Calculated properties

1. InNSr3 (Pm-3m, #221): r2SCAN+rVV10 N_4d(EF) of Sr in states/(eV·Sr atom) 0.35, N_5s(EF) of In in states/(eV·In atom) 0.018, N_5p(EF) of In in states/(eV·In atom) 1.31, N_2p(EF) of N in states/(eV·N atom) 0.21
2. AuC2Hf4N (R-3m, #166): DFT (r2SCAN) CIE L* 71, redness (a*) -3, b* -2, metric chroma C*ab 4
3. K2C2O4·H2O (C2/c, #15): DFT (r2SCAN) magnitude of CQ(H) 0.223 MHz, highest H NQR frequency 0.174 MHz, principal EFG component Vzz at the C site 3.88 ×10²¹ V/m², asymmetry parameter η of the C EFG tensor 0.22
4. SrCa2MgAg4 (R-3m): DFT (r2SCAN) average Sr Bader charge 1.31 e, average Ca Bader charge 1.34 e, average Mg Bader charge 1.38 e, average Ag Bader charge -1.34 e